1. Au$_{2}$RuY$_{3}$ (space group P4/mmm): PBEsol near-Fermi-level density of states (DOS, window half-width ≈ 0.2 eV) 0.616 states/eV per atom, arithmetic mean of the Voigt and Reuss shear moduli 39.40 GPa, E$_{VRH}$ 105.1 GPa, C$_{11}$ 160.1 GPa, C$_{12}$ 73.65 GPa, C$_{13}$ 80.97 GPa
2. Cu2ZnGeSeSTe2 (space group Cm): r2SCAN+D3(BJ)-ATM near-Fermi-level density of states (DOS, window half-width ≈ 0.2 eV) 0.062 states/eV per atom